Calculated properties

amorphous Ge16Ag13Te71 was studied in r2SCAN with HSE06's shift (remark: a learned potential made the glass; this method failed a lab check: Tauc gap, between like materials), where its computed Tauc gap energy E_T equals 0.400 eV.